Formula, Space group, Theory, Re(ε) at 633 nm, Imaginary part of the dielectric function at 633 nm
SrMnNiP2, I-4m2, r2SCAN, 5.2, 9.8
PdAg4Au4, I4/mmm, r2SCAN, -11, 8.1
La6SiSb2S3, C2/m, r2SCAN+rVV10, 6.5, 6.2
SrMgNiGa, R3m, r2SCAN, -1.9, 9.4
SrCaGa2Si2, P63/mmc, r2SCAN, 12, 5.4
La2MgAg3In4, P-4m2, r2SCAN, -4.4, 14
MnIr3, I4/mmm, r2SCAN, -3.0, 43
Mg5In2Sn, Immm, r2SCAN, -29, 28
Sc2RhPt, P4/mmm, r2SCAN, -7.7, 9.0
NaV2Br6, C2/m, r2SCAN+U+rVV10, 4.0, 0.55
Y3Au4Al2, C2/m, r2SCAN, -7.0, 15
DyPt2In, P63/mmc, r2SCAN, -3.9, 13
TbNi2B2C, I4/mmm, r2SCAN, 2.9, 18
ZrTi4Fe5, P4/mmm, r2SCAN, 3.0, 19
V6Rh12Zn, R-3, r2SCAN, -9.0, 49
SrAs2, P21/m, r2SCAN+rVV10, 9.9, 11